formula	system	functional	remark	log10 of the rate constant for desorption in s⁻¹ at 200 °C	log10 of the rate constant for desorption in s⁻¹ at 300 °C	log10 of the rate constant for desorption in s⁻¹ at 400 °C
cod adsorbed on Ir(111)	cod: 1,5-cyclooctadiene	detailed balance with unit sticking on optB88-vdW//rev-vdW-DF2	the same calculation in rev-vdW-DF2 missed its lab check on binding energies	-1.6	2.0	4.5
adsorbed BH2OC(CF3)(CHC(CF3)(O)) on Ru(0001)	-	detailed balance with unit sticking on RPBE//rev-vdW-DF2	the same calculation in rev-vdW-DF2 missed its lab check on binding energies	9.6	11.2	12.4
HiPr-amd adsorbed on Ni-terminated δ-Ni2Si(100) (axes b < a < c)	HiPr-amd: N,N'-diisopropylacetamidine	detailed balance with unit sticking on rev-vdW-DF2	this method missed its lab check on binding energies	-0.6	2.9	5.4
Rh(CH2CHCHCH2)Cp adsorbed on Rh(211)	-	detailed balance with unit sticking on optB88-vdW//rev-vdW-DF2	the same calculation in rev-vdW-DF2 missed its lab check on binding energies	-23.1	-16.0	-11.1
MoOI on Si-terminated tetragonal MoSi2(112)	-	detailed balance with unit sticking on r2SCAN+rVV10//rev-vdW-DF2	the same calculation in rev-vdW-DF2 missed its lab check on binding energies	-43.6	-32.7	-25.1
HF on Mo(110)	-	detailed balance with unit sticking on rev-vdW-DF2	this method missed its lab check on binding energies	10.9	11.4	11.7
CH2CNH on Si-terminated NiSi2(111)	-	detailed balance with unit sticking on rev-vdW-DF2	this method missed its lab check on binding energies	-2.1	1.5	4.0
SiF3N(CH3)2/NiSi(111) with mixed Ni/Si termination	-	detailed balance with unit sticking on r2SCAN+rVV10//rev-vdW-DF2	the same calculation in rev-vdW-DF2 missed its lab check on binding energies	9.5	10.9	11.9
CH2NH adsorbed on Al/Rh-terminated RhAl(110)	-	detailed balance with unit sticking on r2SCAN+rVV10//rev-vdW-DF2	the same calculation in rev-vdW-DF2 missed its lab check on binding energies	2.2	4.9	6.7
adsorbed CH3NH2 on β-phase Mo2N(001) with a mixed Mo–N termination	-	detailed balance with unit sticking on optB88-vdW//rev-vdW-DF2	the same calculation in rev-vdW-DF2 missed its lab check on binding energies	1.6	4.2	6.0
AlH2F adsorbed on Al-terminated Al3Ta(110)	-	detailed balance with unit sticking on r2SCAN+rVV10//rev-vdW-DF2	the same calculation in rev-vdW-DF2 missed its lab check on binding energies	-6.9	-2.7	0.2
I adatom on Al/Sc-terminated Al3Sc(111)	-	detailed balance with unit sticking on optB88-vdW//rev-vdW-DF2	the same calculation in rev-vdW-DF2 missed its lab check on binding energies	-18.3	-12.7	-8.8
SiBr3N(CH3)2(ads) on TiSi2(021) (C49 structure, Si termination, a < c < b)	-	detailed balance with unit sticking on rev-vdW-DF2	this method missed its lab check on binding energies	11.1	12.3	13.1
N2 on W(110)	-	detailed balance with unit sticking on rev-vdW-DF2	this method missed its lab check on binding energies	-1.6	1.5	3.6
AlCp adsorbed on Al/Ni-terminated NiAl(110)	-	detailed balance with unit sticking on RPBE//rev-vdW-DF2	the same calculation in rev-vdW-DF2 missed its lab check on binding energies	-1.1	1.9	3.9
CH3CCC(CH3)O adsorbed on Ru/Si-terminated CsCl-type RuSi(110)	-	detailed balance with unit sticking on rev-vdW-DF2	this method missed its lab check on binding energies	-6.6	-1.9	1.4